Calculated properties

W substituting for Hf near the interface of amorphous HfO2 on single-layer WSe2, layer: amorphous HfO2, distance from interface 1: 2.7 Å, bonded atoms: 7 O / HSE06+D3(BJ) (remark: one site in one model; one charge is only metastable; the glass itself may hold the carrier; includes a wider rearrangement of the stack; not converged with the cell's size; this method missed its lab check; includes rebonding) / vertical -2 → -1 transition level above the valence band maximum of monolayer WSe2: 1.06 eV / E_rel (q: -2 → -1, after the vertical transition): 1.09 eV / mass-weighted distortion ΔQ (-1/-2): 13.3 amu^½ Å